Calculated properties

Q: What does DFT (PBEsol) give for Ta2Se3 [P21/m] (+1.5% biaxial strain in the (100) plane)?
A: The DOS near E_F (about ±0.2 eV) is 0.421 states/eV per atom, the energy difference ΔE with respect to the unstrained lattice is 5.014 meV/atom and the ⟨σ_∥⟩ (tension positive) is 2.606 GPa.

Task: estimate the SCAN+rVV10 result for Al2Ti2O7 [C2/m].
Answer: electron effective mass m* 1.66 m₀

Task: estimate the DFT (r2SCAN) result for AgGaTe2 [I-42d] (+1% uniaxial strain along [110], other dimensions held).
Answer: harmonic average of the effective mass of holes over crystal directions 0.164 m₀, energy difference ΔE with respect to the unstrained lattice 0.648 meV/atom and uniaxial stress (tension positive) 0.731 GPa

Task: estimate the DFT (PBEsol) result for DyCu2Pb2 [I4/mmm] (remark: doubtful).
Answer: formation energy per atom -0.08 eV per atom

Task: estimate the DFT (r2SCAN) result for KF5 [I4_1/amd].
Answer: volume per atom 14.9 A^3/atom

Task: estimate the DFT (r2SCAN) result for hexagonal LiO (under biaxial strain of -4.5% in the (10-10) plane, other dimensions fixed).
Answer: energy difference ΔE with respect to the unstrained lattice 27.84 meV/atom and ⟨σ_∥⟩ (tension positive) -12.30 GPa

Task: estimate the DFT (r2SCAN) result for Ga2SnGeO7 [Cm].
Answer: electron effective mass m* 0.27 m₀

Task: estimate the HSE06+D3(BJ) result for SrBi4O6Br2 [I4/mmm] (remark: without LO-TO splitting).
Answer: highest phonon wavenumber at q = 0 (without LO–TO splitting) 532 1/cm

Task: estimate the MACE-MPA-0 (machine-learned potential) result for Nb6MoPd [I4/mmm] (-1.5% biaxial strain in the (110) plane).
Answer: volume per atom 17.2 A^3/atom

Q: What does DFT (r2SCAN) give for Sc3Fe2Au [P4/mmm] (remark: doubtful: it includes the strain energy of another functional's geometry)?
A: The formation energy per atom is -0.20 eV per atom.

Q: What does DFT (PBEsol) give for Ta7W [Cmmm]?
A: The volume per atom is 17.4 A^3/atom.

Task: estimate the DFT (r2SCAN) result for W3MoO12 [Pmmm] (biaxially strained by +1.6% in the (010) plane).
Answer: ⟨σ_∥⟩ (tension positive) 6.863 GPa

Q: What does DFT (r2SCAN) give for CaPt2ZnGa [P4/nmm]?
A: The mass density is 10.22 g cm⁻³, the mean NN distance is 2.623 Å, the a is 4.097 Å, the c-axis lattice parameter is 10.95 Å and the mean bond length between the Ga site and its 5 nearest neighbours is 2.505 Å.

Q: What does SevenNet-l3i5 (machine-learned potential) give for Y2Fe2In [Cmmm] (+1.6% biaxial strain in the (010) plane)?
A: The volume per atom is 21.5 A^3/atom.

Task: estimate the DFT (PBEsol) result for V3Mo5 [Im-3m].
Answer: K_0 254 GPa

Q: What does MACE-MPA-0 (machine-learned potential) give for IrCo6Pt [P-6m2]?
A: The elastic constant C44 is 90.46 GPa, the ν (Hill average) is 0.294, the longitudinal sound velocity v_l (polycrystalline) is 5.351 km s⁻¹, the S-wave velocity of the polycrystalline material is 2.891 km s⁻¹ and the Debye temperature derived from elastic moduli is 419.3 K.

Q: What does PET-OMAD-S (machine-learned potential) give for Hg2ZnSb2 [P3m1] (biaxially strained by +0.5% in the (0001) plane)?
A: The volume per atom is 25.1 A^3/atom.

Task: estimate the v2-sregTM result for cubic perovskite NaNbO3 (remark: doubtful).
Answer: electron effective mass m* 0.41 m₀

Q: What does HISS give for Mo2As2P [Amm2]?
A: The calculated VBM–CBM gap is 0.00 eV.

Q: What does DFT (r2SCAN) give for Co3PtNi2 [I4_1/amd]?
A: The magnetic moment is 1.25 μB per atom.

Q: What does MACE-MPA-0 (machine-learned potential) give for FePt4AgGa2 [P4/mmm] (remark: not the ground state)?
A: The lowest q = 0 optical phonon frequency ν_opt (minus sign if imaginary) is 56.58 1/cm.

Task: estimate the PBEsol+DMFT result for HfZrVS6 [P312].
Answer: maximum long-time d-shell magnetic moment in the paramagnetic phase 1.051 μB, largest equal-time local magnetic moment of any d shell 1.907 μB and mass enhancement m*/m 1.949

Task: estimate the hybrid DFT (HSE06) result for Ba2SrCaSe3S [Pm].
Answer: calculated VBM–CBM gap 2.85 eV

Q: What does rigid-ion Morse (force field) give for Ba3Sn2O7 [Cmmm] (under biaxial strain of -2.4% in the (100) plane, other dimensions fixed)?
A: The energy difference ΔE with respect to the unstrained lattice is 13.73 meV/atom and the ⟨σ_∥⟩ (tension positive) is -6.684 GPa.

Q: What does hybrid DFT (HSE06) give for HfZr5O6 [P-62m]?
A: The volume per atom is 12.7 A^3/atom.

Task: estimate the PET-OMAD-S (machine-learned potential) result for SnGe [Amm2] ([100] axis strained uniaxially by -0.5%).
Answer: energy difference ΔE with respect to the unstrained lattice 0.026 meV/atom and uniaxial stress (tension positive) -0.060 GPa

Q: What does hybrid DFT (HSE06) give for Sr2ZrTaO6 [Fm-3m]?
A: The K_0 is 183 GPa.

Q: What does PBEsol+DMFT give for Ti2Ag [I4/mmm]?
A: The maximum long-time d-shell magnetic moment in the paramagnetic phase is 0.095 μB, the largest equal-time local magnetic moment of any d shell is 1.681 μB and the mass enhancement m*/m is 1.177.

Q: What does DFT (LDA) give for Ca4PdS6 [R-3c]?
A: The electron effective mass m* is 0.33 m₀.

Task: estimate the DFT (LDA) result for Ce2CuRuSi2 [P-4m2].
Answer: magnetic moment 0.12 μB per atom

Task: estimate the DFT (PBEsol) result for Y2Pt2In [P4/mbm] (-1.5% biaxial strain in the (001) plane) (remark: doubtful).
Answer: DOS near E_F (about ±0.2 eV) 0.611 states/eV per atom and energy difference ΔE with respect to the unstrained lattice 4.572 meV/atom

Q: What does DFT (r2SCAN) give for Ag2MgSiS2Se2 [C2]?
A: The electron effective mass m* is 0.21 m₀.